DFT results

Compound, Space group, Case, measured, Method, Remark, Result
Y20CrSi11, No. 38, -, -, r²SCAN, -, ΔEf -0.68 eV atom⁻¹
rock-salt SnSe, Fm-3m, neutral Se vacancy, -, r2SCAN+rVV10, -, vacancy-induced change in total magnetic moment 0.00 Bohr magnetons
tetragonal tantalum metal(310) slab, No. 136, -, "Ta (Im-3m): work function = 4 eV (polycrystal, outgassed and annealed at high temperature in high vacuum)", PBEsol, -, work function 4.17 eV
BeGeN2, No. 26, -, -, a search for surface states (r2SCAN), -, calculated energy range of the band gap covered by surface states 0.05 eV; calculated in-gap extent of occupied surface states above the bulk VBM 0.00 eV; calculated energy depth to which empty surface states extend into the bandgap 0.05 eV
RbSmSe2, No. 166, -, -, r2SCAN+rVV10, 4f moments left out, net magnetization 0.00 Bohr magnetons per atom
CaMn2F6, No. 136, neutral Mn vacancy defect (v_Mn), -, r2SCAN+U, -, vacancy-induced change in total magnetic moment 3 Bohr magnetons
Cu2CdGeSe2S2, No. 5, -, -, HSE06, -, "calculated smallest direct band-gap energy Eg,dir 1.20 eV; calculated band gap in the presence of spin-orbit coupling 1.17 eV"
Ca2Zn(PO4)2, No. 2, -, -, r²SCAN, -, ΔEf -2.77 eV atom⁻¹